Calculated properties

| Crystal | Case | Functional | Remark | Equilibrium charge state over the entire bandgap of amorphous In$_3$GaZn$_2$O$_8$ [e] |
|---|---|---|---|---|
| indium interstitial near the heterointerface of an amorphous HfO$_2$ film on amorphous In$_3$GaZn$_2$O$_8$ | 6.2 Å into the amorphous In3GaZn2O8 from interface 2, bonded to 6 O at charge +3 | r2SCAN | one site in one model; shallow levels aren't counted; includes a wider rearrangement of the stack; the defect moves or rebonds away from this site | 3 |